First-principles data

r²SCAN with HSE06 band edges run on rhombohedral Si₅O(PO₄)₆ (silicon oxide phosphate) (space group R-3), point defect Mn_Si, site 6c at 0 0 0.43 (remark: further charges may be stable) finished: unpaired electron count at charge +1 = 2, unpaired electron count at charge 0 = 3, unpaired electron count at charge -1 = 4, unpaired electron count at charge -2 = 5
r²SCAN with HSE06 band edges run on γ-trisilicon tetranitride, point defect Cr_Si, site 8a at 0.12 0.12 0.12 finished: unpaired electron count at charge +2 = 0.00, unpaired electron count at charge +1 = 1, unpaired electron count at charge 0 = 2, unpaired electron count at charge -1 = 3, unpaired electron count at charge -2 = 4
r²SCAN with HSE06 band edges run on Sr2ZnO3 (space group Pnma), Li on Sr's site, site 4c at 0.22 0.25 0.95 (remark: further charges may be stable) finished: unpaired electron count at charge 0 = 1, unpaired electron count at charge -1 = 0.00
r²SCAN with HSE06 band edges run on FeSbSe (space group P21/c), O on Se's site finished: unpaired electron count at charge +2 = 2, unpaired electron count at charge +1 = 1
r²SCAN with HSE06 band edges run on tetragonal Ca₃Al₂O₆ (C3A) (space group I4/mmm), point defect Oᵢ (remark: further charges may be stable) finished: unpaired electron count at charge -1 = 1, unpaired electron count at charge -2 = 0.00
r²SCAN with HSE06 band edges run on löllingite (iron diarsenide), point defect V_Fe finished: unpaired electron count at charge +1 = 1, unpaired electron count at charge -1 = 1
r²SCAN with HSE06 band edges run on rhombohedral BaGeF₆ (barium fluorogermanate) (space group R-3m), point defect Fᵢ finished: unpaired electron count at charge +1 = 0.00, unpaired electron count at charge 0 = 1, unpaired electron count at charge -1 = 0.00
r²SCAN with HSE06 band edges run on orthorhombic diarsenic pentoxide, point defect Liᵢ (remark: further charges may be stable) finished: unpaired electron count at charge +1 = 0.00, unpaired electron count at charge 0 = 1
r²SCAN with HSE06 band edges run on monoclinic K₃Cd₂SbO₆ (space group C2/m), point defect F_O, site 4i at 0.27 0 0.69 (remark: further charges may be stable) finished: unpaired electron count at charge +1 = 0.00, unpaired electron count at charge 0 = 1
r²SCAN with HSE06 band edges run on Mg3ZnO4 (space group P4/mmm), interstitial Mg (remark: further charges may be stable) finished: unpaired electron count at charge +2 = 0.00, unpaired electron count at charge +1 = 1
r²SCAN with HSE06 band edges run on scheelite-type hafnium germanate, point defect N_O (remark: further charges may be stable) finished: unpaired electron count at charge +3 = 0.00, unpaired electron count at charge +2 = 1, unpaired electron count at charge 0 = 1, unpaired electron count at charge -1 = 0.00
r²SCAN+rVV10 with HSE06 band edges run on monoclinic P₂S₇ (space group P2₁/c), point defect V_P, site 4e at 0.34 0.71 0.82 (remark: From another starting structure this defect rearranged the whole cell, so a lower form exists, its energies are upper limits, and its levels may be wrong) finished: unpaired electron count at charge +1 = 0.00, unpaired electron count at charge 0 = 1, unpaired electron count at charge -1 = 0.00
r²SCAN+rVV10 with HSE06 band edges run on wurtzite magnesium selenide (space group P6₃mc), point defect Ce_Mg (remark: further charges may be stable) finished: unpaired electron count at charge +2 = 0.00, unpaired electron count at charge +1 = 1, unpaired electron count at charge 0 = 2
r²SCAN with HSE06 band edges run on pyrochlore La2Hf2O7 (space group Fd-3m), interstitial Hf (remark: further charges may be stable) finished: unpaired electron count at charge +4 = 0.00, unpaired electron count at charge +3 = 1, unpaired electron count at charge +2 = 2, unpaired electron count at charge -2 = 0.00
r²SCAN with HSE06 band edges run on K2NiF4-type dibarium stannate, point defect Oᵢ (remark: further charges may be stable) finished: unpaired electron count at charge +1 = 1, unpaired electron count at charge 0 = 0.00, unpaired electron count at charge -2 = 0.00
r²SCAN with HSE06 band edges run on orthorhombic SrTiO₃ (strontium titanium oxide) (space group Imma), point defect Ni_Ti (remark: further charges may be stable; By its imaginary polar vibration the perfect crystal would distort at 0 K, and these numbers are for the undistorted form) finished: unpaired electron count at charge 0 = 0.00, unpaired electron count at charge -2 = 2
r²SCAN with HSE06 band edges run on orthorhombic Lu₃AlO₆ (space group Cmc2₁), point defect Alᵢ finished: unpaired electron count at charge +3 = 0.00, unpaired electron count at charge +2 = 1, unpaired electron count at charge +1 = 0.00, unpaired electron count at charge 0 = 1
r²SCAN+rVV10 with HSE06 band edges run on rhombohedral ordered Hg₀.₂₅Cd₀.₇₅Cl₂ (space group R-3m), point defect V_Cd finished: unpaired electron count at charge +1 = 1, unpaired electron count at charge 0 = 0.00, unpaired electron count at charge -1 = 1, unpaired electron count at charge -2 = 0.00
r²SCAN with HSE06 band edges run on ScTiSbO6 (space group P-31c), Ti vacancy finished: unpaired electron count at charge +4 = 0.00, unpaired electron count at charge +2 = 0.00, unpaired electron count at charge +1 = 1, unpaired electron count at charge -1 = 1, unpaired electron count at charge -2 = 0.00, unpaired electron count at charge -4 = 0.00
r²SCAN+rVV10 with HSE06 band edges run on Ge4Se9 (space group Pca21), I on Se's site, site 4a at 0.15 0.3 0.09 finished: unpaired electron count at charge +1 = 0.00, unpaired electron count at charge 0 = 1, unpaired electron count at charge -1 = 0.00
r²SCAN with HSE06 band edges run on rhombohedral SrNiF₆ (space group R-3m), point defect Na_Sr (remark: further charges may be stable) finished: unpaired electron count at charge 0 = 1, unpaired electron count at charge -1 = 0.00
r²SCAN with HSE06 band edges run on rhombohedral AgTaO₃ (silver tantalate) (space group R-3c), point defect Agᵢ (remark: further charges may be stable) finished: unpaired electron count at charge +3 = 0.00, unpaired electron count at charge +2 = 1, unpaired electron count at charge +1 = 0.00
r²SCAN+rVV10 with HSE06 band edges run on Ag2GaAlSe4 (space group I-4), Ni on Ga's site finished: unpaired electron count at charge 0 = 3, unpaired electron count at charge -1 = 2
r²SCAN with HSE06 band edges run on double perovskite La₂MgGeO₆, point defect Al_Ge finished: unpaired electron count at charge +1 = 0.00, unpaired electron count at charge 0 = 1, unpaired electron count at charge -1 = 0.00